Computed values

When the reactant complex of the gas-phase protolysis Ti(NH2)3Cl + NH3 → Ti(NH2)4 + HCl (singlet) is calculated with ωB97X-D3(BJ), the H-Cl internuclear distance for the bond formed in going from reactants to products is 2.97 Å and the bond order (Mayer) of the H–Cl bond formed on going from reactants to products is 0.00.

When an intermediate in the mechanism of Ir(SiHCl2)(CO)3 + HCl formation from IrCl(CO)3 + SiH2Cl2 by vapor-phase silylation (S = 0, its only reacting bonds being the original Ir–Cl and the newly formed Ir–Si) is calculated with ωB97X-D3(BJ), the H-Cl internuclear distance for the bond formed in going from reactants to products is 2.90 Å and the bond order (Mayer) of the H–Cl bond formed on going from reactants to products is 0.00.